Calculated properties

compound & space group & system & method & remark & result \\
\hline
amorphous Ga-Zn oxide (Ga:Zn = 1:5) & - & Zn atom (neighbours O at 1.89, 1.94 and 2.03 Å; nearest metal Zn at 2.83 Å; 1.94 Å from the defect) at an O vacancy (charge +1; the missing O was bonded to 1 Ga and 2 Zn; nearest metals Ga at 1.8 Å, Zn at 1.9 Å, Zn at 2.0 Å, Zn at 3.2 Å and Ga at 3.2 Å) & HSE06 on r²SCAN geometries & a learned potential made the glass; this form is never the stable one in HSE06 & local s spin magnetization inside the PAW sphere 0.029 electrons; p-projected spin density integrated over the atomic PAW sphere 0.035 electrons; local d spin magnetization in the PAW sphere 0.007 electrons \\
amorphous oxide with a metal composition of In:Ga:Zn = 1:1:4 & - & In atom (with a share of the trapped electrons; neighbours O at 2.10, 2.12, 2.13, 2.28 and 2.44 Å; nearest metal In at 3.20 Å; 2.17 Å from the defect) at an O vacancy (charge 0; the missing O was bonded to 2 In and 2 Zn; nearest metals In at 1.8 Å, In at 2.2 Å, Zn at 2.4 Å, Zn at 3.0 Å and Zn at 3.4 Å) & HSE06 ΔSCF on r²SCAN geometries & not checked against measurements; a learned potential made the glass; it may ionize in a larger cell & E_B(In 3d) − ⟨E_B(In 3d, defect-free film)⟩ -0.43 eV \\
O vacancy near the SiO2/strained-Si0.5Ge0.5(001) interface, strain set by Si & - & site in the amorphous SiO2 film, 2.7 Å off interface 1, CN = 2 (Si) & HSE06 & one site in one model & total spin magnetisation in charge state +2 0.00 Bohr magnetons; closest Si–Si distance across the vacancy at charge +2 5.03 angstrom \\
Al3Sc (scandium trialuminide) & Pm-3m & Ru diffusion by exchange with a vacancy, substitutional on the Al site, paired with an Al vacancy, chemical potentials limited by the elemental phases or spontaneous vacancy formation, competing compounds neglected & r2SCAN & this method missed its lab check; diffusion in real samples may be far faster & Q with thermal equilibrium vacancies (Al-rich limit) 3.56 eV; Q with thermal equilibrium vacancies (Sc-rich limit) 2.91 eV \\
Si(110), with one H on each top Si atom, after adsorbing 6.4 H per nm² & - & reaction H(g) → H(surface), 1.25 nm² cell & HSE06//r²SCAN+rVV10 & r2SCAN+rVV10 missed its lab check on metals; a rebuilt layer, which a real surface needn't reach & average reaction energy from zero to this coverage -2.22 eV \\
Ru impurity in a Σ5(001) twist boundary of FCC Cu & - & substitutional at Cu site, 1.56 solute atoms/nm² & r²SCAN + Landauer transport & this method missed its lab check on pure metals' clean boundaries; what a magnetic solute adds depends strongly on the functional; the functionals differ on the solute's moment; may not be converged & spin-up RA product 0.451 fΩ m²; RA_↓ 0.784 fΩ m² \\
RuSi (ruthenium monosilicide) & Pm-3m & unsupported (111) film with a thickness of 1.09 nm, made, 13-layer slab, Si-terminated on both sides & r2SCAN & not checked against measurements & E − E_bulk per atom (0 K, μ of excess atoms set to that of diamond-cubic Si) 0.218 eV atom⁻¹; surface energy per nominal area at 0 K (excess atoms referenced to diamond-cubic Si) 1.54 J/m2 \\
SiClF2 adsorbed on Si-terminated ZrSi2(021) (axes c < a < b) & - & - & RPBE//rev-vdW-DF2 & the same calculation in rev-vdW-DF2 missed its lab check & formation energy relative to HF(g), SiH4(g), HCl(g) and H2(g) -3.30 eV \\
gas-phase dissociation InCl3(py) → InCl2(py) + Cl & - & py: pyridine & PBE0-D3(BJ)//ωB97X-D3(BJ) & not checked against measurements & bond dissociation energy at 0 K 3.96 eV \\
hydroxylated α-Al2O3(0001), with 15.3 bridging OH per nm² & - & C atom (in C2H6In; bonded to 3 H and In; one of 2 alike) of the adsorbed product of the step O-H* + InMe3 → O-InMe2* + CH4, coverage 0.73 per nm² & HSE06 ΔSCF on r²SCAN+rVV10 geometries & its lab check passed, but had no case like this; the product may have lower forms & C 1s BE (vs. E_vac of the adsorbate-free surface, one-point calibration to experiment) 288.22 eV \\
a bilayer of H-MoSTe (Te-Mo-S from the bottom) on WSe2 in AbA CbC stacking & - & sites lettered from the bottom, anions in capitals, strained to a common lattice & HSE06-D3(BJ) on r²SCAN+rVV10 geometries & not checked against measurements; sensitive to the layer spacing, which this method didn't relax & energy relative to AbA BaB stacking 60.24 meV per unit cell \\
gas-phase ion-pair formation e⁻ + Ta(NtBu)(NH2)3 → Ta(NH2)3⁺ + NtBu⁻ + e⁻ & - & - & r²SCAN-D4//ωB97X-D3(BJ) & not checked against measurements & E_th (thermochemical, 0 K) 11.18 eV \\